LAK on r2SCAN geometries gives an O atom (bonded to 1 In and 3 Ga; 3.70 Å from the defect) at an O vacancy (charge +2; the missing O was bonded to 3 In and 1 Zn; nearest metals In at 2.2 Å, In at 2.3 Å, In at 2.6 Å, Zn at 2.7 Å and Ga at 3.1 Å) in amorphous InGaZnO4 (cooled at 3 K/ps) (remark: such values missed their lab check; a learned potential made the glass) a quadrupole coupling C_Q of ¹⁷O of -2.59 MHz.

HSE06-D3(BJ)//r2SCAN+rVV10 predicts that the reaction O-H* + ZrCl4 → O-ZrCl3* + HCl (first ligand exchange) on hydroxylated β-Ga2O3(010), with 5.8 terminal OH and 5.8 bridging OH per nm² (1.37 nm² cell) (remark: r2SCAN+rVV10 missed its lab check on barriers; other bonds change too) has an activation barrier (from the adsorbed state) of 0.91 eV, a transition-state energy (relative to the separated reactants) of -1.66 eV, a reverse barrier (from the adsorbed products) of 0.38 eV and an overall barrier (largest rise from any state to a later one, desorption included) of 0.98 eV.

r2SCAN + T-matrix and Boltzmann transport predicts that N on C's site in C [Fd-3m] (charge -1, no free-carrier scattering, 1e20 defects/cm³) (remark: this method missed its lab check on dopants that give free carriers) has a lattice thermal conductivity at 200 K of 1870 W/(m K), a lattice thermal conductivity at 400 K of 706 W/(m K) and a lattice thermal conductivity at 600 K of 545 W/(m K).

r²SCAN gives an O atom (bonded to 1 In and 2 Ga; 2.37 Å from the defect) at an O vacancy (charge +2; the missing O was bonded to 1 In and 3 Ga; nearest metals In at 2.0 Å, Ga at 2.2 Å, Ga at 2.4 Å, Ga at 2.8 Å and Ga at 3.3 Å) in non-crystalline In-Ga oxide of metal composition In:Ga = 1:5 (remark: such values missed their lab check; a learned potential made the glass; includes a lasting rearrangement of the glass) a quadrupole coupling C_Q of ¹⁷O of 5.57 MHz and a field-gradient asymmetry η of 0.41.

ωB97M-V//r2SCAN+rVV10 gives the reaction Sc(acac)2* + F* + Sn(acac)2(g) → Sc(acac)3* + SnF(acac)(g) at a top Sc atom (originally bonded to 6 F) on sixfold-coordinated site on ScF3(100) (1.62 nm² surface cell) (remark: not checked against measurements; a state may be metastable; crowded by its periodic images) a reaction energy of the ligand's uptake of 0.82 eV.

r2SCAN+rVV10 predicts that the reaction Ru(PhEt)(Et-chd) → Ru(PhEt)* + Et-chd (Ru(PhEt)(Et-chd) = (1-ethyl-1,4-cyclohexadiene)(ethylbenzene)ruthenium) at a full inhibitor layer of acetylacetone (enol) (bound by Hacac + NH2* → C5H7O2* + NH3; 3.4 per nm²) on amorphous Si3N4 with 4.3 NH2 and 4.3 NH per nm² (1.16 nm² cell) (remark: not checked against measurements; from a constrained structure, not a true saddle; its edge-sharing tetrahedra may be unusually reactive; one patch of a glass that a learned potential made; the slab has a lower form) has a transition-state energy (relative to the separated reactants) of 4.75 eV and a shift of the transition-state energy by the inhibitor (inhibited less uninhibited surface, each at its best site) of 3.67 eV.

LC-ωPBE-D3(BJ)/SMD//B3LYP-D4 gives the aqueous cleavage of the Si-N bond of SiH(OH)2-NHSiH3 (a cluster model of silicon nitride) by HF2⁻ (3 further explicit waters, etchant at 1 mol/L, associative path) (remark: this method missed its lab check; in ωB97M-V/SMD it lies below a neighboring minimum, so is no barrier from that side) a Gibbs energy of the third transition state relative to the separated reactants (Si-N breaks, 25 °C) of -9.0 kJ/mol.

PBE0-D3(BJ)/SMD//B3LYP-D4 predicts that the wet-etch step in which aqueous HF2⁻ and NH4⁺ together break the Ta-O bond of the Ta2O5 model TaO(OH)2-OTaO(OH)2 (microsolvated by 3 additional H2O, c(preassociated etchant) = 1 mol/L, entering ligand first adds to the metal center) (remark: this method missed its lab check; includes the metal's uptake of water; the metal may hold too few waters; forms with a further bridge, which can be much lower, were left out) has a Gibbs energy of the third intermediate relative to the separated reactants (with the bond whole and a new group other than water on the metal, 25 °C) of -99.5 kJ/mol and a Gibbs energy of the product complex relative to the separated reactants (25 °C) of -68.7 kJ/mol.

r2SCAN+rVV10//rev-vdW-DF2 predicts that the elementary step Ta(CH3)Cl4* + * → TaCl4* + CH3* on Al-terminated Al3Ta(110) (remark: the same calculation in rev-vdW-DF2 missed its lab check) has an activation barrier from the adsorbed reactant of 0.61 eV.

r2SCAN+rVV10 predicts that wz-GaN:Zn,Hf with 12.5% Zn and 12.5% Hf as percentages of all cation sites (zero external stress, random alloy modelled by one Ga36Zn6Hf6N48 SQS) (remark: not checked against measurements) has a longitudinal sound speed along c at open circuit of 6.77 km/s.

ωB97X-D3(BJ) predicts that gaseous ZnCl(hmds) (name: (bis(trimethylsilyl)amido)chlorozinc) has a Zn-Cl distance of 2.095 Å, a Zn-N distance of 1.813 Å and a Cl-Zn-N angle of 180 degrees.

ωB97M-V/SMD//B3LYP-D4 gives the third transition state in the aqueous cleavage of the Si-N bond of Si(NH2)2-NH in the ring Si(NH2)2NH(SiH2NH) (a cluster model of silicon nitride) by water (3 further explicit waters, in pure water, associative path; at this point: Si-N breaks and H transfer) a Si-N Wiberg bond order (bond to the leaving group) of 0.33, an intrinsic atomic orbital charge on the central Si of 1.73 e and an intrinsic atomic orbital charge on the leaving N of -0.97 e.